Computed values

Calculations on tetragonal BaMgTiTe4 (space group #82) with GLLB-SC yield a theoretical ΔEg (smallest vertical gap minus band gap, GLLB-SC) of 0.00 eV.